DFT results

| compound | symmetry | case | functional | remark | result |
|---|---|---|---|---|---|
| tetragonal Au2GaSb(110) surface | I-42d | 6.4 Å film | DFT-HSE06 | doubtful: it includes the strain energy of another functional's geometry | surface energy per unit area 0.3 J/m² |
| rhombohedral Mg3Rh4Ti(10-10) surface | R-3m | 6.3 Å film | DFT (LDA) | - | E_vac − E_F 3.9 eV |
| trigonal CuSc3Si2Zn3 | P31m | - | DFT-r2SCAN | - | a 6.439 Å; c lattice constant 4.050 Å |
| tetragonal Co2IrTi | P4/mmm | neutral missing Ti atom, 32-atom cell | DFT-r2SCAN | doubtful: a missing or small moment may come from starting with too little spin, or none | electronic DOS in a window of about ±0.4 eV centered on the Fermi energy 1.154 states/eV per atom |
| orthorhombic ordered Sc7Hf0.5Ti0.5 | Amm2 | neutral Hf interstitial, 32-atom cell | r2SCAN+SOC | - | electronic DOS in a window of about ±0.4 eV centered on the Fermi energy 1.377 states/eV per atom |
| Pt12Si3Ge | Cm | - | DFT-r2SCAN | - | electronic DOS in a window of about ±0.4 eV centered on the Fermi energy 0.315 states/eV per atom; mixing energy relative to Pt3Si and Pt3Ge in the C2/m structure 2.690 meV atom⁻¹ |
| orthorhombic Au5Cu2Ni2 | Imm2 | - | DFT-PBEsol | - | electronic DOS in a window of about ±0.4 eV centered on the Fermi energy 0.715 states/eV per atom; mixing energy relative to Au5Cu4 and Au5Ni4 in the I4/mmm structure -4.504 meV atom⁻¹ |
| hexagonal Au2GaSr(11-20) surface | P6_3/mmc | 11.3 Å film | DFT-HSE06 | doubtful: it includes the strain energy of another functional's geometry | surface energy per unit area 0.8 J/m² |
| rhombohedral CoMo2NiSi2(11-20) surface | R3m | 7.7 Å film | DFT-r2SCAN | - | mean nearest-neighbour distance 2.323 Å; film thickness t from the outermost nuclear positions 6.042 Å; minimum nearest-neighbour distance 2.248 Å |
| tetragonal Ca2LiNaSn2Tl2 | P-4m2 | - | sX-LDA | doubtful: the gap is so narrow that the bands may be crossed or inverted | calculated band gap E_g 0.1 eV |
| monoclinic Ag2Ba2Se5Th | C2/m | - | r2SCAN+SOC | - | reciprocal of the direction-averaged inverse hole effective mass 0.582 mₑ |
| tetragonal AuNiPd2 | P4/mmm | - | MACE-MPA-0 (machine-learned potential) | - | atomic volume 15 Å3/atom |
| tetragonal Se4Ti5(101) surface | I4/m | 6.5 Å film | DFT-HSE06 | - | calculated band gap E_g 0.0 eV |
| tetragonal Hf2ScZn3 | P4/mmm | - | HSE12s | - | electronic DOS in a window of about ±0.4 eV centered on the Fermi energy 0.503 states/eV per atom |
| rhombohedral Fe3Mg2P | R-3m | neutral Mg antisite on the Fe site, 24-atom cell | HSEsol | not the ground state; doubtful: the cells may be in different spin or electronic states, so their differences needn't come from the stated change | electronic DOS in a window of about ±0.4 eV centered on the Fermi energy 0.329 states/eV per atom; spin polarization P close to the Fermi level -21.41 %; net spin magnetic moment per cell 27.09 μB |
| Pd3AgZn | C2/m | (001) surface, 14.1 Å film | DFT-r2SCAN | - | E_vac − E_F 4.4 eV |
| TaTe5 | Cmcm | sheet, 1 layer | HSE06+D3(BJ) | - | electronic DOS in a window of about ±0.2 eV centered on the Fermi energy 0.334 states/eV per atom |
| tetragonal Al5CoTaTi3 | P4mm | neutral missing Al atom (site 5 of 5), 40-atom cell, from the pure elements | r2SCAN+SOC | doubtful: it includes the strain energy of another functional's geometry | formation energy 3.2 eV |
| tetragonal magnesium acetylide | P4_2/mnm | Se substituting for Mg, 1 in 16 | SCAN+rVV10 | doubtful: it includes the strain energy of another functional's geometry | ΔE_sub 5.1 eV |
| hexagonal AgIn3Pt2Y3 | P-62m | - | DFT-PBEsol | - | atomic volume 21 Å3/atom |
| trigonal Ca3Fe3O14SbSi2 | P321 | neutral Si antisite on the Fe site, 46-atom cell | DFT-r2SCAN | not the ground state | average outward relaxation of the first-neighbor shell around the defect -0.239 Å; maximum host-atom displacement Δr_max 0.289 Å |
| tetragonal CoFe7(100) surface | I4/mmm | 7.9 Å film | DFT-PBEsol | - | E_vac − E_F 5.0 eV |
| PtNiCu2Al6 | Cm | Ir substituting for Pt, 1 in 4 | r2SCAN+rVV10 | doubtful: it includes the strain energy of another functional's geometry | ΔE_sub 0.0 eV |
| tetragonal MgMn5O8 | I-4m2 | Fe substituting for Mn (site 1 of 2), 1 in 10 | DFT-r2SCAN | not the ground state | calculated largest gap near E_F 0.513 eV; calculated E_gap (HOMO-LUMO) 0.000 eV |